SrZnOS (space group P63mc) was studied in PBEsol, where its formation energy per atom equals -1.88 eV/atom.

Within r2SCAN, SrSnP (space group P4/nmm) is found to have a formation energy per atom of -0.88 eV/atom.

Ta2VMoC4 (space group R3m) was studied in BEEF-vdW, where its formation energy per atom equals -0.38 eV/atom.

Within r2SCAN-L, Sc2S3 (space group C2/m) (remark: doubtful: it includes the strain energy of another functional's geometry) is found to have a formation energy per atom of -2.14 eV/atom. When Sc2S3 (Fddd) is measured, the formation enthalpy is -1171.5 kJ/mol (298 K).

Ru3Al2Si (space group Cmmm) was studied in HSE06, where its formation energy per atom equals -0.91 eV/atom.

Within MACE-MPA-0 (machine-learned potential), Ga5AlAs2Sb4 (space group P3m1) is found to have a formation energy per atom of -0.20 eV/atom.

Within r2SCAN, Pb2AlTaO6 (space group Fm-3m) is found to have a formation energy per atom of -2.47 eV/atom.

Ca2AgAuO4 (space group C2/m) was studied in MACE-MPA-0 (machine-learned potential), where its formation energy per atom equals -1.70 eV/atom.

Within r2SCAN, CuAl3P2Te2 (space group P-4m2) is found to have a formation energy per atom of -0.55 eV/atom.

ordered Ta0.25Nb0.75As0.25Sb0.75 (space group Pmm2) was studied in PBEsol, where its formation energy per atom equals -0.28 eV/atom.

InAl3As3N (space group Pm) was studied in PBEsol, where its formation energy per atom equals -0.35 eV/atom.

LiTiRhGe (space group F-43m) was studied in MS2, where its formation energy per atom equals -0.74 eV/atom.

Within optB86b-vdW, TiMo2SiC4 (space group P3m1) is found to have a formation energy per atom of 0.10 eV/atom.

CaSrICl3 (space group R3m) was studied in r2SCAN, where its formation energy per atom equals -2.56 eV/atom.

ordered In0.2Ga0.8As0.6Sb0.4 (space group R3m) was studied in OFR2, where its formation energy per atom equals -0.26 eV/atom.

Sc6Sb2PS3 (space group C2/m) was studied in SCAN (remark: doubtful: it includes the strain energy of another functional's geometry), where its formation energy per atom equals -1.64 eV/atom.

Within PET-OMAD-S+D3(BJ) (machine-learned potential), Sr3PBr3 (space group Pm-3m) is found to have a formation energy per atom of -2.02 eV/atom.

TiNi4 (space group I4/m) was studied in r2SCAN, where its formation energy per atom equals -0.26 eV/atom.

Within LDA, Ga2Al2As3Sb (space group Fmm2) is found to have a formation energy per atom of -0.34 eV/atom.

Within r2SCAN, NiAg2In (space group I4/mmm) is found to have a formation energy per atom of 0.07 eV/atom.

Within rVV10, ZrTi2Se6 (space group R-3) is found to have a formation energy per atom of -1.15 eV/atom.

ordered NaBr0.75Cl0.25 (space group Pm-3m) was studied in PBEsol, where its formation energy per atom equals -1.72 eV/atom.

ordered Ga0.875Al0.125Sb (space group R3m) was studied in SCAN+rVV10 (remark: doubtful: it includes the strain energy of another functional's geometry), where its formation energy per atom equals -0.13 eV/atom.

Within HSE06, CuNb2S5O (space group P1) is found to have a formation energy per atom of -0.85 eV/atom.